Relaxed structures from a DFT study of these cases:
- atomic B on the Si-terminated PtSi(011) surface; axes b < a < c, 1.3 B atoms/nm²
- subsurface interstitial B under the Si-terminated PtSi(011) surface; axes b < a < c, 1.3 B atoms/nm²
- inward diffusion of B at the Si-terminated PtSi(011) surface; axes b < a < c, 1.3 B atoms/nm²
- outward diffusion of B at the Si-terminated PtSi(011) surface; axes b < a < c, 1.3 B atoms/nm²
- the transition state for diffusion of B into the Si-terminated PtSi(011) surface; axes b < a < c, 1.3 B atoms/nm²

They can include metastable forms, forms that only their symmetry keeps from distorting, and reference structures, such as a clean host or a free molecule. Many lattices were held, and may come from another functional. Learned potentials proposed many of the starting structures, and made any amorphous part.

A slab (1 B, 32 Pt and 32 Si atoms), relaxed in rev-vdW-DF2 with the first 20 atoms held:
65
Lattice="8.9815 0 0 -1.863 8.7861 0 0 0 24.9" pbc="T T F"
Si 0.197 2.176 5.5
Si 5.962 3.749 5.5
Si 3.756 6.569 5.5
Si 0.54 8.143 5.5
Pt 2.426 1.629 6.359
Pt 6.959 1.682 6.359
Pt 5.985 6.022 6.359
Pt 1.537 6.075 6.359
Pt -0.69 4.241 6.709
Pt 3.758 4.189 6.709
Pt -1.664 8.582 6.709
Pt 2.869 8.634 6.709
Si 4.755 2.121 7.567
Si 1.539 3.695 7.567
Si -0.667 6.514 7.567
Si 5.098 8.088 7.567
Si 1.659 0.991 8.597
Si 7.425 2.565 8.597
Si 5.218 5.384 8.597
Si 2.002 6.958 8.597
Pt 3.861 0.46 9.524
Pt 8.385 0.515 9.478
Pt 2.979 4.909 9.498
Pt 7.415 4.851 9.534
Pt 5.186 3.036 9.789
Pt 0.731 3.069 9.816
Pt -0.244 7.435 9.779
Pt 4.291 7.464 9.822
Si 6.164 0.956 10.632
Si 0.749 5.349 10.61
Si 2.974 2.551 10.67
Si 6.53 6.94 10.673
Si -0.149 1.432 11.711
Si 6.622 4.232 11.749
Si 3.427 5.829 11.733
Si 1.204 8.624 11.738
Pt -1.043 8.131 12.542
Pt -0.136 3.69 12.638
Pt 4.385 3.758 12.6
Pt 3.415 8.098 12.646
Pt 6.616 1.886 12.802
Pt 1.201 6.248 12.777
Pt 2.175 1.887 12.892
Pt 5.727 6.294 12.915
Si 2.151 4.182 13.745
Si -1 5.817 13.745
Si 5.676 8.579 13.729
Si 4.407 1.449 13.847
Si 1.21 0.411 14.796
Si 8.022 3.192 14.95
Si 4.858 4.781 14.913
Si 2.688 7.586 14.943
Pt 0.46 6.965 15.469
Pt 5.734 2.64 15.577
Pt 1.317 2.722 15.624
Pt 7.965 0.862 15.796
Pt 2.652 5.219 15.833
Pt 4.891 7.11 15.75
Pt 7.113 5.306 15.91
Pt 3.47 0.868 16.166
Si 5.776 0.379 16.834
Si 0.381 4.753 16.778
Si 3.648 3.196 16.903
Si 7.198 7.606 16.869
B 0.007 8.529 16.872

A slab (1 B, 32 Pt and 32 Si atoms), relaxed in rev-vdW-DF2 with the first 20 atoms held:
65
Lattice="8.9815 0 0 -1.863 8.7861 0 0 0 24.9" pbc="T T F"
Si 0.197 2.176 5.5
Si 5.962 3.749 5.5
Si 3.756 6.569 5.5
Si 0.54 8.143 5.5
Pt 2.426 1.629 6.359
Pt 6.959 1.682 6.359
Pt 5.985 6.022 6.359
Pt 1.537 6.075 6.359
Pt -0.69 4.241 6.709
Pt 3.758 4.189 6.709
Pt -1.664 8.582 6.709
Pt 2.869 8.634 6.709
Si 4.755 2.121 7.567
Si 1.539 3.695 7.567
Si -0.667 6.514 7.567
Si 5.098 8.088 7.567
Si 1.659 0.991 8.597
Si 7.425 2.565 8.597
Si 5.218 5.384 8.597
Si 2.002 6.958 8.597
Pt 3.862 0.473 9.51
Pt 8.398 0.528 9.526
Pt 2.972 4.91 9.503
Pt 7.421 4.852 9.517
Pt 5.194 3.037 9.792
Pt 0.733 3.081 9.814
Pt -0.226 7.44 9.792
Pt 4.292 7.468 9.787
Si 2.977 2.563 10.648
Si 6.534 6.946 10.629
Si 6.167 0.956 10.651
Si 0.74 5.356 10.651
Si -0.143 1.458 11.743
Si 6.636 4.246 11.748
Si 3.409 5.812 11.728
Si 1.207 8.654 11.737
Pt 4.411 3.752 12.601
Pt 3.441 8.107 12.563
Pt -1.027 8.169 12.585
Pt -0.134 3.736 12.66
Pt 2.158 1.931 12.843
Pt 6.635 1.902 12.839
Pt 5.721 6.307 12.801
Pt 1.211 6.312 12.859
Si 4.421 1.453 13.744
Si 2.158 4.227 13.714
Si 5.677 8.566 13.702
Si -1.038 5.845 13.756
Si 1.159 0.367 14.878
Si 2.462 7.475 14.863
Si 7.963 3.133 14.966
Si 4.615 4.606 15.031
Pt 4.781 6.984 15.508
Pt 0.142 7.055 15.579
Pt 5.716 2.537 15.66
Pt 1.21 2.682 15.664
B 2.632 4.332 15.66
Pt 3.436 0.814 15.793
Pt 7.922 0.766 15.814
Pt 6.998 5.186 15.86
Si 6.975 7.486 16.75
Si 5.656 0.2 16.765
Pt 2.375 6.004 16.795
Si 0.32 4.712 16.881
Si 3.577 3.042 16.983

A slab (1 B, 32 Pt and 32 Si atoms), relaxed in rev-vdW-DF2 with the first 20 atoms held:
65
Lattice="8.9815 0 0 -1.863 8.7861 0 0 0 24.9" pbc="T T F"
Si 0.197 2.176 5.5
Si 5.962 3.749 5.5
Si 3.756 6.569 5.5
Si 0.54 8.143 5.5
Pt 2.426 1.629 6.359
Pt 6.959 1.682 6.359
Pt 5.985 6.022 6.359
Pt 1.537 6.075 6.359
Pt -0.69 4.241 6.709
Pt 3.758 4.189 6.709
Pt -1.664 8.582 6.709
Pt 2.869 8.634 6.709
Si 4.755 2.121 7.567
Si 1.539 3.695 7.567
Si -0.667 6.514 7.567
Si 5.098 8.088 7.567
Si 1.659 0.991 8.597
Si 7.425 2.565 8.597
Si 5.218 5.384 8.597
Si 2.002 6.958 8.597
Pt 3.877 0.471 9.46
Pt 8.397 0.516 9.518
Pt 2.991 4.919 9.538
Pt 7.412 4.87 9.492
Pt 5.207 3.048 9.848
Pt 0.723 3.086 9.76
Pt -0.215 7.427 9.816
Pt 4.287 7.488 9.801
Si 2.974 2.555 10.609
Si 6.539 6.96 10.634
Si 6.161 0.96 10.682
Si 0.742 5.331 10.659
Si -0.192 1.413 11.732
Si 6.604 4.239 11.746
Si 3.44 5.856 11.743
Si 1.199 8.672 11.7
Pt -0.14 3.739 12.52
Pt 3.421 8.152 12.634
Pt 4.393 3.8 12.748
Pt -1.041 8.151 12.667
Pt 2.129 1.891 12.76
Pt 5.74 6.338 12.806
Pt 1.22 6.356 12.807
Pt 6.603 1.89 12.891
Si -0.995 5.845 13.707
Si 4.36 1.483 13.794
Si 2.273 4.428 13.817
Si 5.699 8.593 13.799
B 1.027 2.974 14.307
Si 2.594 7.535 14.949
Si 1.293 0.501 14.959
Si 4.802 4.702 15.043
Si 8.042 3.057 15.06
Pt 0.321 7.014 15.601
Pt 4.89 7.04 15.635
Pt 5.74 2.582 15.738
Pt 7.104 5.216 15.822
Pt 3.517 0.842 15.932
Pt 7.987 0.794 15.947
Pt 2.581 5.256 16.032
Pt 1.333 2.632 16.357
Si 7.138 7.518 16.774
Si 5.76 0.253 16.865
Si 0.301 4.825 16.898
Si 3.643 3.15 16.986

A slab (1 B, 32 Pt and 32 Si atoms), relaxed in rev-vdW-DF2 with the first 20 atoms held:
65
Lattice="8.9815 0 0 -1.863 8.7861 0 0 0 24.9" pbc="T T F"
Si 0.197 2.176 5.5
Si 5.962 3.749 5.5
Si 3.756 6.569 5.5
Si 0.54 8.143 5.5
Pt 2.426 1.629 6.359
Pt 6.959 1.682 6.359
Pt 5.985 6.022 6.359
Pt 1.537 6.075 6.359
Pt -0.69 4.241 6.709
Pt 3.758 4.189 6.709
Pt -1.664 8.582 6.709
Pt 2.869 8.634 6.709
Si 4.755 2.121 7.567
Si 1.539 3.695 7.567
Si -0.667 6.514 7.567
Si 5.098 8.088 7.567
Si 1.659 0.991 8.597
Si 7.425 2.565 8.597
Si 5.218 5.384 8.597
Si 2.002 6.958 8.597
Pt 3.858 0.486 9.484
Pt 8.399 0.512 9.516
Pt 2.982 4.918 9.518
Pt 7.426 4.868 9.481
Pt 0.721 3.045 9.741
Pt -0.226 7.434 9.823
Pt 4.293 7.497 9.783
Pt 5.217 3.059 9.885
Si 0.741 5.328 10.624
Si 6.527 6.929 10.6
Si 6.175 0.986 10.653
Si 2.963 2.567 10.653
Si 3.352 5.832 11.738
Si 1.143 8.668 11.703
Si 8.657 1.408 11.811
Si 6.526 4.163 11.764
Pt -0.147 3.767 12.428
B 6.691 1.119 12.616
Pt -1.062 8.136 12.636
Pt 3.34 8.182 12.587
Pt 5.666 6.314 12.723
Pt 2.099 1.9 12.807
Pt 4.26 3.818 12.755
Pt 1.182 6.298 12.838
Si 4.496 1.508 13.736
Si -1.084 5.736 13.693
Si 1.965 4.142 13.775
Si 5.702 8.516 13.774
Pt 6.625 2.794 13.89
Si 2.424 7.507 14.838
Si 1.103 0.327 14.902
Si 4.635 4.6 15.079
Pt 4.683 7.036 15.52
Pt 1.21 2.603 15.582
Pt 0.148 6.973 15.588
Pt 3.417 0.812 15.735
Pt 6.838 5.243 15.766
Pt 7.805 0.805 15.911
Pt 2.375 5.223 15.871
Si 7.918 3.16 16.194
Pt 5.527 2.576 16.392
Si 6.944 7.496 16.734
Si 5.555 0.136 16.824
Si 3.229 3.116 16.847
Si 0.276 4.979 17.093

A slab (1 B, 32 Pt and 32 Si atoms), relaxed in rev-vdW-DF2 with the first 20 atoms held:
65
Lattice="8.9815 0 0 -1.863 8.7861 0 0 0 24.9" pbc="T T F"
Si 0.197 2.176 5.5
Si 5.962 3.749 5.5
Si 3.756 6.569 5.5
Si 0.54 8.143 5.5
Pt 2.426 1.629 6.359
Pt 6.959 1.682 6.359
Pt 5.985 6.022 6.359
Pt 1.537 6.075 6.359
Pt -0.69 4.241 6.709
Pt 3.758 4.189 6.709
Pt -1.664 8.582 6.709
Pt 2.869 8.634 6.709
Si 4.755 2.121 7.567
Si 1.539 3.695 7.567
Si -0.667 6.514 7.567
Si 5.098 8.088 7.567
Si 1.659 0.991 8.597
Si 7.425 2.565 8.597
Si 5.218 5.384 8.597
Si 2.002 6.958 8.597
Pt 8.317 0.499 9.436
Pt 2.955 4.889 9.531
Pt 3.869 0.486 9.599
Pt 7.408 4.861 9.634
Pt -0.17 7.447 9.707
Pt 5.187 3.028 9.779
Pt 0.722 3.067 9.838
Pt 4.229 7.431 9.817
Si 6.155 0.936 10.645
Si 0.741 5.358 10.648
Si 2.964 2.55 10.694
Si 6.348 6.762 10.753
B -1.499 8.311 11.166
Si -0.039 1.422 11.824
Si 6.632 4.189 11.836
Si 3.435 5.793 11.777
Si 1.129 8.564 11.827
Pt 4.399 3.704 12.667
Pt 3.436 8.065 12.715
Pt 6.675 1.813 12.822
Pt -0.133 3.673 12.765
Pt 1.234 6.231 12.842
Pt 2.206 1.899 12.895
Pt 5.688 6.215 13.035
Pt -0.946 8.091 13.225
Si 4.452 1.428 13.808
Si 2.144 4.147 13.823
Si -1.003 5.735 13.857
Si 5.669 8.532 13.914
Si 4.812 4.731 15
Si 2.618 7.568 15.012
Si 8.042 3.136 15.072
Si 1.257 0.402 15.367
Pt 0.327 6.966 15.608
Pt 5.753 2.608 15.675
Pt 1.349 2.729 15.819
Pt 4.869 7.056 15.813
Pt 2.569 5.257 15.881
Pt 3.542 0.89 15.953
Pt 7.937 0.861 16.009
Pt 7.054 5.217 15.987
Si 5.723 0.319 16.947
Si 3.61 3.198 16.899
Si 0.336 4.771 16.924
Si 7.079 7.48 16.94

A slab (1 B, 32 Pt and 32 Si atoms), relaxed in rev-vdW-DF2 with the first 20 atoms held:
65
Lattice="8.9815 0 0 -1.863 8.7861 0 0 0 24.9" pbc="T T F"
Si 0.197 2.176 5.5
Si 5.962 3.749 5.5
Si 3.756 6.569 5.5
Si 0.54 8.143 5.5
Pt 2.426 1.629 6.359
Pt 6.959 1.682 6.359
Pt 5.985 6.022 6.359
Pt 1.537 6.075 6.359
Pt -0.69 4.241 6.709
Pt 3.758 4.189 6.709
Pt -1.664 8.582 6.709
Pt 2.869 8.634 6.709
Si 4.755 2.121 7.567
Si 1.539 3.695 7.567
Si -0.667 6.514 7.567
Si 5.098 8.088 7.567
Si 1.659 0.991 8.597
Si 7.425 2.565 8.597
Si 5.218 5.384 8.597
Si 2.002 6.958 8.597
Pt 2.9 4.898 9.382
Pt 3.889 0.466 9.54
Pt 7.441 4.817 9.531
Pt 8.389 0.524 9.551
Pt 0.729 3.041 9.825
Pt -0.233 7.428 9.792
Pt 4.288 7.492 9.821
Pt 5.131 3.096 9.865
Si 2.933 2.465 10.648
Si 0.719 5.318 10.616
Si 6.539 6.915 10.642
Si 6.179 0.981 10.707
Si 3.353 5.884 11.586
B 4.601 4.384 11.725
Si -0.094 1.321 11.808
Si 6.638 4.039 11.757
Si 1.244 8.552 11.764
Pt -0.102 3.613 12.727
Pt -0.97 8.033 12.674
Pt 3.487 8 12.707
Pt 2.201 1.812 12.837
Pt 5.792 6.135 12.785
Pt 1.24 6.159 12.793
Pt 6.72 1.762 12.95
Pt 4.406 3.534 13.591
Si -0.989 5.74 13.806
Si 5.732 8.359 13.829
Si 4.454 1.19 13.851
Si 2.101 4.104 13.88
Si 1.321 0.249 14.934
Si 8.07 3.064 15.037
Si 2.717 7.416 15.033
Si 4.937 4.677 15.605
Pt 0.407 6.913 15.615
Pt 1.372 2.558 15.745
Pt 5.836 2.409 15.779
Pt 8.076 0.734 15.865
Pt 4.979 7.018 15.892
Pt 3.55 0.686 15.967
Pt 2.576 5.159 16.003
Pt 7.207 5.201 16.005
Si 3.553 2.956 16.93
Si 0.404 4.618 16.944
Si 7.297 7.53 16.89
Si 5.826 0.229 16.96

A slab (1 B, 32 Pt and 32 Si atoms), relaxed in rev-vdW-DF2 with the first 20 atoms held:
65
Lattice="8.9815 0 0 -1.863 8.7861 0 0 0 24.9" pbc="T T F"
Si 0.197 2.176 5.5
Si 5.962 3.749 5.5
Si 3.756 6.569 5.5
Si 0.54 8.143 5.5
Pt 2.426 1.629 6.359
Pt 6.959 1.682 6.359
Pt 5.985 6.022 6.359
Pt 1.537 6.075 6.359
Pt -0.69 4.241 6.709
Pt 3.758 4.189 6.709
Pt -1.664 8.582 6.709
Pt 2.869 8.634 6.709
Si 4.755 2.121 7.567
Si 1.539 3.695 7.567
Si -0.667 6.514 7.567
Si 5.098 8.088 7.567
Si 1.659 0.991 8.597
Si 7.425 2.565 8.597
Si 5.218 5.384 8.597
Si 2.002 6.958 8.597
Pt 3.87 0.453 9.501
Pt 8.391 0.515 9.529
Pt 2.986 4.922 9.525
Pt 7.412 4.856 9.554
Pt 0.698 3.087 9.774
Pt 5.196 3.055 9.778
Pt -0.237 7.437 9.788
Pt 4.292 7.468 9.814
Si 2.96 2.571 10.543
Si 6.152 0.956 10.61
Si 0.748 5.355 10.61
Si 6.531 6.95 10.653
Si -0.171 1.385 11.772
Si 6.632 4.208 11.787
Si 3.445 5.807 11.77
Si 1.286 8.65 11.767
Pt 4.405 3.726 12.644
Pt -0.967 8.142 12.638
Pt 2.134 1.949 12.665
Pt -0.143 3.652 12.66
Pt 6.508 1.83 12.796
Pt 1.208 6.244 12.774
Pt 5.729 6.302 12.837
Pt 3.421 8.03 12.792
B 4.326 1.309 13.062
Si 2.163 4.183 13.727
Si -1.006 5.815 13.697
Si 5.703 8.584 13.753
Si 3.944 1.76 14.895
Si 1.245 0.197 14.969
Si 8.193 3.081 14.979
Si 4.87 4.679 14.984
Si 2.61 7.485 15.12
Pt 1.556 2.514 15.569
Pt 0.333 6.85 15.571
Pt 4.928 7.04 15.646
Pt 5.935 2.667 15.778
Pt 7.15 5.185 15.829
Pt 8.057 0.779 15.872
Pt 2.641 5.157 15.857
Pt 3.382 0.369 16.61
Si 0.442 4.615 16.791
Si 5.787 0.429 16.86
Si 7.159 7.446 16.85
Si 3.681 2.955 17.123

A slab (1 B, 32 Pt and 32 Si atoms), relaxed in rev-vdW-DF2 with the first 20 atoms held:
65
Lattice="8.9815 0 0 -1.863 8.7861 0 0 0 24.9" pbc="T T F"
Si 0.197 2.176 5.5
Si 5.962 3.749 5.5
Si 3.756 6.569 5.5
Si 0.54 8.143 5.5
Pt 2.426 1.629 6.359
Pt 6.959 1.682 6.359
Pt 5.985 6.022 6.359
Pt 1.537 6.075 6.359
Pt -0.69 4.241 6.709
Pt 3.758 4.189 6.709
Pt -1.664 8.582 6.709
Pt 2.869 8.634 6.709
Si 4.755 2.121 7.567
Si 1.539 3.695 7.567
Si -0.667 6.514 7.567
Si 5.098 8.088 7.567
Si 1.659 0.991 8.597
Si 7.425 2.565 8.597
Si 5.218 5.384 8.597
Si 2.002 6.958 8.597
Pt 3.855 0.463 9.533
Pt 8.404 0.521 9.515
Pt 7.435 4.85 9.5
Pt 2.974 4.916 9.511
Pt 5.189 3.042 9.784
Pt 0.731 3.087 9.82
Pt -0.225 7.437 9.805
Pt 4.262 7.482 9.8
Si 6.168 0.96 10.626
Si 2.966 2.546 10.645
Si 0.736 5.352 10.644
Si 6.532 6.959 10.577
Si -0.125 1.433 11.747
Si 6.623 4.254 11.726
Si 3.413 5.832 11.742
Si 1.228 8.614 11.767
Pt 4.381 3.727 12.552
Pt -0.177 3.707 12.721
Pt 3.438 8.088 12.735
Pt -0.987 8.165 12.672
Pt 2.167 1.903 12.835
Pt 6.61 1.905 12.796
Pt 1.196 6.253 12.815
Pt 5.712 6.347 12.756
Si 5.714 8.611 13.705
Si 4.414 1.443 13.76
Si 2.121 4.176 13.755
Si -1.029 5.857 13.825
Si 4.64 4.494 14.904
B 5.682 6.197 14.857
Si 1.183 0.277 14.982
Si 7.98 3.07 15.006
Si 2.647 7.505 15.055
Pt 1.296 2.629 15.603
Pt 0.323 6.964 15.637
Pt 5.739 2.534 15.691
Pt 3.452 0.833 15.847
Pt 7.899 0.711 15.865
Pt 2.541 5.188 15.902
Pt 7.103 5.162 16.033
Pt 4.677 7.056 16.405
Si 0.356 4.64 16.835
Si 3.493 3.088 16.905
Si 5.599 0.407 16.975
Si 7.157 7.528 16.978

A slab (1 B, 32 Pt and 32 Si atoms), relaxed in rev-vdW-DF2 with the first 20 atoms held:
65
Lattice="8.9815 0 0 -1.863 8.7861 0 0 0 24.9" pbc="T T F"
Si 0.197 2.176 5.5
Si 5.962 3.749 5.5
Si 3.756 6.569 5.5
Si 0.54 8.143 5.5
Pt 2.426 1.629 6.359
Pt 6.959 1.682 6.359
Pt 5.985 6.022 6.359
Pt 1.537 6.075 6.359
Pt -0.69 4.241 6.709
Pt 3.758 4.189 6.709
Pt -1.664 8.582 6.709
Pt 2.869 8.634 6.709
Si 4.755 2.121 7.567
Si 1.539 3.695 7.567
Si -0.667 6.514 7.567
Si 5.098 8.088 7.567
Si 1.659 0.991 8.597
Si 7.425 2.565 8.597
Si 5.218 5.384 8.597
Si 2.002 6.958 8.597
Pt 3.861 0.463 9.475
Pt 8.402 0.517 9.513
Pt 2.972 4.909 9.519
Pt 7.406 4.863 9.549
Pt 5.196 3.039 9.781
Pt 0.723 3.082 9.812
Pt -0.241 7.425 9.82
Pt 4.304 7.451 9.789
Si 6.183 0.959 10.61
Si 2.977 2.557 10.624
Si 0.744 5.35 10.652
Si 6.521 6.94 10.73
Si -0.122 1.429 11.736
Si 3.417 5.831 11.738
Si 1.165 8.624 11.692
Si 6.634 4.289 11.781
Pt 3.403 8.16 12.462
Pt 4.42 3.756 12.579
Pt -1.025 8.115 12.649
Pt -0.141 3.71 12.686
Pt 2.161 1.905 12.795
Pt 6.642 1.902 12.792
Pt 1.209 6.259 12.867
Pt 5.645 6.36 13.044
Si 4.425 1.467 13.689
Si 2.162 4.153 13.747
Si 5.748 8.655 13.736
Si -1.022 5.825 13.849
Si 2.585 7.512 14.729
Si 4.962 4.682 14.895
Si 1.299 0.255 14.953
Si 8.102 3.089 14.997
B 4.312 6.628 15.19
Pt 5.82 2.537 15.647
Pt 1.426 2.588 15.625
Pt 0.421 6.908 15.657
Pt 3.614 0.763 15.811
Pt 2.698 5.128 15.848
Pt 8.05 0.765 15.869
Pt 7.166 5.144 15.995
Si 5.818 0.227 16.747
Si 3.636 3.072 16.797
Si 0.478 4.629 16.851
Pt 5.219 7.035 16.977
Si -1.494 7.553 17.013

A slab (1 B, 32 Pt and 32 Si atoms), relaxed in rev-vdW-DF2 with the first 20 atoms held:
65
Lattice="8.9815 0 0 -1.863 8.7861 0 0 0 24.9" pbc="T T F"
Si 0.197 2.176 5.5
Si 5.962 3.749 5.5
Si 3.756 6.569 5.5
Si 0.54 8.143 5.5
Pt 2.426 1.629 6.359
Pt 6.959 1.682 6.359
Pt 5.985 6.022 6.359
Pt 1.537 6.075 6.359
Pt -0.69 4.241 6.709
Pt 3.758 4.189 6.709
Pt -1.664 8.582 6.709
Pt 2.869 8.634 6.709
Si 4.755 2.121 7.567
Si 1.539 3.695 7.567
Si -0.667 6.514 7.567
Si 5.098 8.088 7.567
Si 1.659 0.991 8.597
Si 7.425 2.565 8.597
Si 5.218 5.384 8.597
Si 2.002 6.958 8.597
Pt 3.863 0.468 9.502
Pt 8.389 0.516 9.51
Pt 2.98 4.912 9.52
Pt 7.413 4.855 9.525
Pt 5.189 3.038 9.815
Pt 0.723 3.072 9.79
Pt -0.228 7.431 9.789
Pt 4.293 7.469 9.791
Si 6.161 0.949 10.648
Si 2.964 2.559 10.649
Si 0.748 5.346 10.629
Si 6.531 6.949 10.651
Si -0.164 1.416 11.737
Si 6.593 4.23 11.743
Si 1.21 8.638 11.727
Si 3.41 5.805 11.751
Pt -0.156 3.703 12.585
Pt -1.027 8.132 12.569
Pt 3.433 8.085 12.603
Pt 4.369 3.748 12.665
Pt 6.61 1.88 12.845
Pt 1.204 6.274 12.802
Pt 5.702 6.294 12.837
Pt 2.126 1.902 12.853
Si 4.36 1.404 13.713
Si -1.017 5.845 13.701
Si 5.682 8.552 13.744
Si 2.115 4.195 13.757
Si 1.242 0.431 14.863
Si 7.928 3.179 14.877
Si 4.771 4.736 14.969
Si 2.638 7.702 15.028
Pt 0.345 7.05 15.503
Pt 1.177 2.787 15.574
B 4.347 0.912 15.656
Pt 5.672 2.647 15.663
Pt 4.891 7.056 15.664
Pt 7.964 0.859 15.795
Pt 7.079 5.266 15.813
Pt 2.563 5.255 15.862
Si 0.309 4.801 16.749
Pt 2.662 0.821 16.798
Si 7.168 7.599 16.77
Si 3.504 3.094 16.88
Si 5.812 0.263 16.972

A slab (1 B, 32 Pt and 32 Si atoms), relaxed in rev-vdW-DF2 with the first 20 atoms held:
65
Lattice="8.9815 0 0 -1.863 8.7861 0 0 0 24.9" pbc="T T F"
Si 0.197 2.176 5.5
Si 5.962 3.749 5.5
Si 3.756 6.569 5.5
Si 0.54 8.143 5.5
Pt 2.426 1.629 6.359
Pt 6.959 1.682 6.359
Pt 5.985 6.022 6.359
Pt 1.537 6.075 6.359
Pt -0.69 4.241 6.709
Pt 3.758 4.189 6.709
Pt -1.664 8.582 6.709
Pt 2.869 8.634 6.709
Si 4.755 2.121 7.567
Si 1.539 3.695 7.567
Si -0.667 6.514 7.567
Si 5.098 8.088 7.567
Si 1.659 0.991 8.597
Si 7.425 2.565 8.597
Si 5.218 5.384 8.597
Si 2.002 6.958 8.597
Pt 3.863 0.456 9.517
Pt 8.392 0.514 9.507
Pt 2.97 4.922 9.513
Pt 7.43 4.858 9.498
Pt 0.73 3.075 9.799
Pt 5.189 3.053 9.791
Pt -0.232 7.435 9.819
Pt 4.289 7.467 9.813
Si 6.156 0.957 10.623
Si 2.973 2.554 10.622
Si 0.742 5.348 10.642
Si 6.533 6.941 10.626
Si -0.136 1.42 11.725
Si 6.62 4.229 11.723
Si 3.412 5.823 11.739
Si 1.221 8.626 11.745
Pt -0.145 3.695 12.617
Pt 4.39 3.748 12.599
Pt 3.404 8.083 12.699
Pt -0.999 8.156 12.659
Pt 2.154 1.918 12.807
Pt 6.609 1.866 12.805
Pt 1.196 6.278 12.835
Pt 5.717 6.295 12.805
Si 4.389 1.461 13.72
Si 2.11 4.165 13.732
Si -1.014 5.846 13.729
Si 5.727 8.579 13.681
Si 8.017 3.134 14.92
Si 4.757 4.679 14.881
Si 1.217 0.328 14.96
Si 2.553 7.541 15.018
Pt 4.833 6.983 15.487
Pt 1.315 2.628 15.627
Pt 5.726 2.599 15.656
Pt 0.281 7.01 15.711
Pt 7.866 0.825 15.79
Pt 2.49 5.211 15.822
Pt 7.056 5.212 15.814
Pt 3.561 0.854 15.867
B 5.73 0.575 16.458
Si 6.975 7.53 16.749
Si 3.514 3.176 16.803
Si 0.292 4.667 16.815
Si 4.79 8.115 17.773

A slab (1 B, 32 Pt and 32 Si atoms), relaxed in rev-vdW-DF2 with the first 20 atoms held:
65
Lattice="8.9815 0 0 -1.863 8.7861 0 0 0 24.9" pbc="T T F"
Si 0.197 2.176 5.5
Si 5.962 3.749 5.5
Si 3.756 6.569 5.5
Si 0.54 8.143 5.5
Pt 2.426 1.629 6.359
Pt 6.959 1.682 6.359
Pt 5.985 6.022 6.359
Pt 1.537 6.075 6.359
Pt -0.69 4.241 6.709
Pt 3.758 4.189 6.709
Pt -1.664 8.582 6.709
Pt 2.869 8.634 6.709
Si 4.755 2.121 7.567
Si 1.539 3.695 7.567
Si -0.667 6.514 7.567
Si 5.098 8.088 7.567
Si 1.659 0.991 8.597
Si 7.425 2.565 8.597
Si 5.218 5.384 8.597
Si 2.002 6.958 8.597
Pt 3.863 0.467 9.512
Pt 8.393 0.512 9.494
Pt 2.981 4.911 9.502
Pt 7.408 4.852 9.533
Pt 5.188 3.039 9.807
Pt 0.722 3.069 9.791
Pt -0.236 7.431 9.777
Pt 4.289 7.47 9.835
Si 6.175 0.959 10.636
Si 2.97 2.568 10.641
Si 0.746 5.345 10.609
Si 6.526 6.941 10.662
Si -0.133 1.439 11.718
Si 3.426 5.805 11.736
Si 1.221 8.627 11.731
Si 6.62 4.235 11.754
Pt -1.028 8.141 12.548
Pt -0.119 3.712 12.6
Pt 4.401 3.773 12.688
Pt 3.437 8.066 12.682
Pt 2.173 1.924 12.828
Pt 6.645 1.895 12.822
Pt 1.199 6.272 12.778
Pt 5.714 6.296 12.885
Si 4.416 1.414 13.699
Si -0.999 5.847 13.722
Si 5.702 8.563 13.717
Si 2.124 4.2 13.764
Si 1.227 0.296 14.848
Si 8.018 3.154 14.893
Si 4.794 4.723 15.007
Si 2.609 7.504 14.956
Pt 5.767 2.564 15.539
Pt 1.291 2.666 15.615
Pt 0.342 6.95 15.578
Pt 3.443 0.789 15.763
Pt 8.007 0.791 15.799
Pt 7.045 5.262 15.82
Pt 4.836 7.05 15.795
Pt 2.568 5.206 15.928
Si 5.792 0.318 16.796
Si 3.436 3.091 16.837
Si 0.278 4.695 16.783
Si 7.166 7.54 16.792
B 4.727 1.799 17.425

A slab (1 B, 32 Pt and 32 Si atoms), relaxed in rev-vdW-DF2 with the first 20 atoms held:
65
Lattice="8.9815 0 0 -1.863 8.7861 0 0 0 24.9" pbc="T T F"
Si 0.197 2.176 5.5
Si 5.962 3.749 5.5
Si 3.756 6.569 5.5
Si 0.54 8.143 5.5
Pt 2.426 1.629 6.359
Pt 6.959 1.682 6.359
Pt 5.985 6.022 6.359
Pt 1.537 6.075 6.359
Pt -0.69 4.241 6.709
Pt 3.758 4.189 6.709
Pt -1.664 8.582 6.709
Pt 2.869 8.634 6.709
Si 4.755 2.121 7.567
Si 1.539 3.695 7.567
Si -0.667 6.514 7.567
Si 5.098 8.088 7.567
Si 1.659 0.991 8.597
Si 7.425 2.565 8.597
Si 5.218 5.384 8.597
Si 2.002 6.958 8.597
Pt 8.401 0.508 9.506
Pt 2.966 4.908 9.486
Pt 7.433 4.867 9.457
Pt 3.862 0.453 9.551
Pt 5.171 3.043 9.783
Pt 0.729 3.051 9.805
Pt -0.235 7.444 9.827
Pt 4.291 7.473 9.816
Si 6.178 0.967 10.622
Si 0.724 5.322 10.626
Si 2.964 2.532 10.668
Si 6.529 6.98 10.672
Si 6.667 4.359 11.666
Si 3.366 5.696 11.713
Si 1.161 8.551 11.748
Si -0.094 1.411 11.769
Pt 4.378 3.739 12.639
Pt 6.718 2.15 12.655
Pt -0.05 3.714 12.653
Pt 3.25 7.853 12.687
Pt -1.022 8.12 12.706
Pt 1.139 6.156 12.839
Pt 5.709 6.237 12.841
Pt 2.237 1.829 12.864
B 6.626 0.236 13.254
Si 4.566 1.385 13.725
Si 2.17 4.111 13.77
Si -1.019 5.778 13.805
Si 6.076 8.196 14.351
Si 8.064 3.012 14.955
Si 4.893 4.654 14.961
Si 1.327 0.236 15.058
Si 2.715 7.417 15.062
Pt 1.389 2.576 15.645
Pt 5.815 2.496 15.662
Pt 0.416 6.893 15.732
Pt 3.598 0.758 15.858
Pt 2.635 5.114 15.884
Pt 7.15 5.123 15.926
Pt 4.962 6.888 15.994
Pt 8.085 0.823 16.215
Si 3.63 3.045 16.809
Si 0.399 4.583 16.804
Si 5.788 0.262 16.945
Si 7.236 7.424 17.003
